Calculated properties

ZrSrO2Se (P4mm) / TASK / electron effective mass m* 0.50 m_0
SnKFI2 (P21/m) / PBEsol+D3 (remark: doubtful) / electron effective mass m* 0.60 m_0